Simulation summary

formula & system & method & remark & result \\
\hline
dissociation of adsorbed CH3CH2OH into adsorbed CH2CH2OH and H on N(CH3)2-precovered Mo(110) (4.5 N(CH3)2 per nm²) & 1.12 nm² of surface per periodic cell & rev-vdW-DF2 & not checked against measurements; the layer rearranges into a higher form than its reference, and a lower one may exist & ΔE of reaction with adsorbates at infinite separation -0.15 eV \\
reaction NiCp(NO)* → Ni(cyclo[CCHCHCHCH])(NO)* + H* on Al-terminated Ni2Al3(10-11) & - & optB88-vdW//rev-vdW-DF2 & this method puts whole depositions too far uphill & ΔE of reaction with adsorbates at infinite separation -0.11 eV \\
CH3CH(ads) → CH3C(ads) + H(ads) on the Ir(100) surface & - & RPBE//rev-vdW-DF2 & not checked against measurements & ΔE of reaction with adsorbates at infinite separation -0.74 eV \\
hydroxylated α-Al2O3(0001), with 15.3 bridging OH per nm² & reaction O-H* + Co(iPr-amd)2 → O-Co(iPr-amd)* + HiPr-amd (first ligand exchange; iPr-amd = N,N'-diisopropylacetamidinato), 1.37 nm² cell & ωB97M-V//r2SCAN+rVV10 & not checked against measurements & energy of the separated products relative to the separated reactants -0.19 eV; reaction energy ΔE, separated reactants → separated products, at the most favorable site found -0.73 eV; ΔE_rxn from the separated reactants to the adsorbed products, prior to desorption -1.43 eV; energy required to desorb the gaseous product 1.25 eV \\
amorphous SiO2 with a surface OH density of 4.1 nm⁻² & reaction O-H* + O-Ga(OH)2* → (O)2Ga(OH)* + H2O (condensation; following O-H* + GaMe3 → O-GaMe2* + CH4 and then O-GaMe2* + H2O → O-GaMe(OH)* + CH4 and then O-GaMe(OH)* + H2O → O-Ga(OH)2* + CH4; the grafted Ga is bonded to one O and one OH of the surface), calculated in a cell of 1.45 square nanometers & HSE06-D3(BJ)//r2SCAN+rVV10 & not checked against measurements; one patch of a glass that a learned potential made & energy of the separated products relative to the initial state 0.70 eV; reaction energy to the adsorbed products, before desorption -0.35 eV; ΔE_des (gaseous product) 1.06 eV \\
reaction HI* → H* + I* on Rh(111) precovered with 1.9 acac per nm² & 1.57 nm² cell, acac: acetylacetonate & RPBE//rev-vdW-DF2 & not checked against measurements & ΔE of reaction with adsorbates at infinite separation -1.80 eV \\
reaction Al(iPr-amd)I2* → AlI2* + iPr-amd* on Al/Cu-terminated θ-CuAl2(101) & iPr-amd: N,N'-diisopropylacetamidinate & r2SCAN+rVV10//rev-vdW-DF2 & this method puts whole depositions too far uphill & ΔE of reaction with adsorbates at infinite separation 0.19 eV \\
cleavage of HCN* into CH* + N* on a D0₂₃ ZrAl3(110) slab terminated by Al & - & RPBE//rev-vdW-DF2 & not checked against measurements & ΔE of reaction with adsorbates at infinite separation -0.76 eV \\
Ni(tmeda)Cl2* + Al(CH3)3* → Ni(tmeda)Cl* + Al(CH3)3Cl* over Al-terminated NiAl(100) & tmeda: tetramethylethylenediamine & optB88-vdW//rev-vdW-DF2 & this method puts whole depositions too far uphill; a bond is so stretched that an adsorbate may be little more than its pieces & ΔE of reaction with adsorbates at infinite separation -0.10 eV \\
2×1 reconstruction of the clean Ge(001) surface & reaction Si2Cl6(g) → SiCl3* + SiCl3* (dissociative adsorption; the two halves go to opposite ends of two neighbouring dimers) at whichever two nearby dimer atoms give the lowest path (bare Ge and bare Ge), cell cross-section 2.56 nm² parallel to the surface & RPBE//r2SCAN+rVV10 & not checked against measurements & ΔE_rxn from the separated reactants to the product -0.74 eV \\
SiH3SiH2SiH2* → SiH3SiH2* + SiH2* on Si-terminated Mo5Si3(110) & - & rev-vdW-DF2 & not checked against measurements; a bond is so stretched that an adsorbate may be little more than its pieces & ΔE of reaction with adsorbates at infinite separation -0.41 eV \\
hydrogen loss from adsorbed CH2CCHC(CH2)OH (CH2CCHC(CH2)OH* → CH2CCHC(CH2)O* + H*) on the Ni/Si-terminated NiSi(010) slab with bulk axes b < a < c & - & rev-vdW-DF2 & not checked against measurements & ΔE of reaction with adsorbates at infinite separation -0.78 eV \\
H-covered GaP(001)-2×2 & reaction Ga(CH3)3(g) + H* → Ga(CH3)2* + CH4(g) (exchange with a surface group; the molecule's C atom bonds to the surface group's H atom, and the rest of the molecule stays on the surface) at a surface P atom, one H on each dimer, 1.18 nm² cell & HSE06-D3(BJ)//r2SCAN+rVV10 & not checked against measurements & energy of the separated products relative to the separated reactants -1.13 eV; reaction energy ΔE, separated reactants → separated products, at the most favorable site found -1.49 eV; ΔE_rxn from the separated reactants to the adsorbed products, prior to desorption -1.35 eV \\
reaction MoO(OH)Br2* → MoOBr2* + OH* on Mo/Si-terminated tetragonal MoSi2(110) & - & RPBE//rev-vdW-DF2 & this method puts whole depositions too far uphill & ΔE of reaction with adsorbates at infinite separation 0.17 eV \\
SiH2I2* → SiHI2* + H* on Co-precovered Co/Si-terminated CoSi(100) (20.5 Co/nm²) & 1.17 nm² of surface per periodic cell & rev-vdW-DF2 & not checked against measurements; an adsorbed state may be short-lived; it may split as it lands & ΔE of reaction with adsorbates at infinite separation -1.69 eV \\
clean AlN(000-1)-2×2 with Al adatoms & reaction NH2N(CH3)2(g) → NH2* + N(CH3)2* (dissociative adsorption; NH2 goes to the N rest atom and N(CH3)2 to the Al adatom) at an adatom and the nearest rest atom (bare Al and bare N), 1.00 nm² cell & rev-vdW-DF2//r2SCAN+rVV10 & not checked against measurements; a state may be no true minimum & ΔE_rxn from the separated reactants to the product -2.41 eV \\
reaction Ti(N(CH3)2)2(Cp)* → Ti(N(CH3)2)2* + (Cp)* on Si/Ti-terminated C54-TiSi2(131) (axes a < b < c) & - & rev-vdW-DF2 & this method puts whole depositions too far uphill & ΔE of reaction with adsorbates at infinite separation -0.74 eV \\
the reaction Si2H6* → 2 SiH3* on Si-terminated NiSi2(111) precovered with 9.5 Cl per nm² & 1.15 nm² cell & rev-vdW-DF2 & not checked against measurements; the surface itself rearranges; the layer rearranges into a higher form than its reference, and a lower one may exist & ΔE of reaction with adsorbates at infinite separation 0.97 eV \\
diamond(111) with a full monolayer of H on the top C atoms, one each & etch step (*C)2CH2 + H(g) → (*C)CH3 + *C• (H• breaking the C-C back bond; once the site has reacted with 1 H2), simulation cell with a 0.88 nm² cross-section parallel to the surface & ωB97M-V//r2SCAN+rVV10 & not checked against measurements; its electronic state is in doubt & ΔE from the separated reactants to the product -1.18 eV \\
amorphous HfO2 with a surface OH density of 6.7 nm⁻² & reaction O-H* + AlMe2Cl → O-AlMeCl* + CH4 (first ligand exchange), calculated in a cell of 1.19 square nanometers & HSE06-D3(BJ)//r2SCAN+rVV10 & not checked against measurements; one patch of a glass that a learned potential made & ΔE_rxn (separated reactants → separated products, best site found) -3.42 eV \\
vitreous La2Si2O7 & reaction Si-O + NH3 → Si-NH2 + H-O of one molecule with one Si-O bond, local geometry of one site picked for a low-energy final state: 1.64 Å bond from the attacked Si (4 O ligands) to the leaving O (bound to 1 Si and 2 La, angles to the bond 86° and 165°) & PBE0-D3(BJ) on r2SCAN+rVV10 geometries & the same calculation in r2SCAN+rVV10 missed its lab check on reaction energies; a learned potential made the glass; other bonds change too; the search is unsure in glasses with a metal & energy of reaction from the separated gas molecule and glass, negative when energetically favored -0.32 eV \\
conversion of the ring species cyclo[CH2CH2CH2CH2CH2CH]* to cyclo[CH2CH2CH2CH2CHCH]* with release of H* onto Al/Ru-terminated RuAl(110) & - & rev-vdW-DF2 & not checked against measurements & ΔE of reaction with adsorbates at infinite separation -0.52 eV \\
reaction Pt(CH2)(CH3)(cod)* → Pt(CH3)(cod)* + CH2* on Pt(111) & cod: 1,5-cyclooctadiene & rev-vdW-DF2 & this method puts whole depositions too far uphill; an adsorbate's ring lies on the surface, and has nearly left its metal & ΔE of reaction with adsorbates at infinite separation -0.35 eV \\
AlH(CH3)2_ad → AlH(CH3)_ad + CH3_ad on Cl-precovered Al3Ti(110) (Al-term., 10.0 Cl_ad/nm²) & 1.4 nm² of surface per periodic cell & RPBE//rev-vdW-DF2 & this method puts whole depositions too far uphill; the surface itself rearranges; an adsorbed state may be short-lived; the layer rearranges into a lower form than its reference; the layer has a lower arrangement that the search missed; may include a further rebuilding of the surface & ΔE of reaction with adsorbates at infinite separation 0.98 eV \\
Si28B6P4O75 glass (a borophosphosilicate with Si, B and P in the atomic proportions 14:3:2) & reaction P-O + CH3OH → P-OCH3 + H-O of one molecule with one P-O bond, single site picked for low TS energy, d(P–O) = 1.56 Å, attacked P coordination 4 O, leaving O coordination 1 P + 1 Si, ∠P–O–Si = 147° & rev-vdW-DF2 on r2SCAN+rVV10 geometries & the same calculation in r2SCAN+rVV10 missed its lab check on reaction energies; the glass is a bond-switching model & energy of reaction from the separated gas molecule and glass, negative when energetically favored -0.58 eV \\
I-terminated Si(100)-(2×1), one I per dimer atom & etch step (*Si)2(*SiI)SiI + F(g) → (*Si)2SiIF + *SiI• (F• breaking the Si-Si dimer bond), simulation cell with a 1.18 nm² cross-section parallel to the surface & HSE06-D3(BJ)//r2SCAN+rVV10 & not checked against measurements; includes the strain of a crowded layer & ΔE from the separated reactants to the product -2.91 eV \\
otherwise clean InAs(110) & reaction H* + H* → H2(g) (recombinative desorption) at two bonded surface atoms (In-H and As-H), 1.57 nm² cell & HSE06-D3(BJ)//r2SCAN+rVV10 & not checked against measurements & reaction energy including product desorption 0.00 eV; reaction energy to the adsorbed products, before desorption -0.12 eV; energy required to desorb the gaseous product 0.11 eV \\
vitreous InGaZnO4 & reaction In-O + NH3 → In-NH2 + H-O of one molecule with one In-O bond, representative site with a 2.13 Å In–O bond, target In bound to 5 O, leaving O bound to 1 Ga, 2 Zn and 1 In inclined at 110°, 114° and 116° to the bond & r2SCAN on r2SCAN+rVV10 geometries & the same calculation in r2SCAN+rVV10 missed its lab check on reaction energies; a learned potential made the glass; other bonds change too; the search is unsure in glasses with a metal & energy of reaction from the separated gas molecule and glass, negative when energetically favored 1.87 eV \\
SiH2I2* → SiH2I* + I* on the Si-terminated CoSi2(111) surface with 6.3 CH2CHCH2/nm² preadsorbed & 1.12 nm² of surface per periodic cell & r2SCAN+rVV10//rev-vdW-DF2 & not checked against measurements; the surface itself rearranges; the layer rearranges into a higher form than its reference, and a lower one may exist; the search may have missed a lower arrangement of the layer & ΔE of reaction with adsorbates at infinite separation 1.63 eV \\
CH3NH2* → CH2NH2* + H* on Al/Cu-terminated η2-CuAl(001) (axes b < c < a) & - & rev-vdW-DF2 & not checked against measurements & ΔE of reaction with adsorbates at infinite separation -0.09 eV \\
carbon-doped oxide (SiCOH) with one CH3 per Si (amorphous Si22C22O33H66 model) & reaction Si-CH3 + CH3OH → Si-OCH3 + CH4 of one molecule with one Si-CH3 bond, single typical site: bond length 1.86 Å, Si under attack with 2 O and 2 C neighbors, departing C with 3 H and 1 Si neighbors and angles to the bond of 110°, 111° and 112° & r2SCAN+rVV10 & this method missed its lab check on reaction energies; the glass is a bond-switching model & reaction energy (relative to the gas-phase molecule and pristine glass, by-product in the gas phase, negative if exothermic) -1.31 eV \\
splitting of surface-bound CHCHCHCHC into surface-bound CHCHC and C2H2 on the Si-terminated (210) face of HfSi (b shortest, a longest) & - & optB88-vdW//rev-vdW-DF2 & not checked against measurements & ΔE of reaction with adsorbates at infinite separation 0.37 eV \\